DFT results

antimony(III) telluride, 2D sheet; DFT-PBE; electron affinity 4.19 eV
germanium diselenide, 2D sheet, on the lattice of GeS2; PBE+SOC; electron affinity 3.89 eV